Calculated properties

* hexagonal Cu10HfSr (P6/mmm), neutral Cu vacancy defect (Vac_{Cu}) (site 2 of 3), 36-atom simulation cell: GGA-PBEsol calculated gap between filled and empty levels 0.000 eV
* SnSi2O6 (C2), Al substituting for Sn, 1 in 4: HSE calculated widest gap near the Fermi level 4.330 eV, calculated gap between filled and empty levels 0.392 eV, net spin moment of the cell 1 μB, largest spin moment on one atom 0.182 μB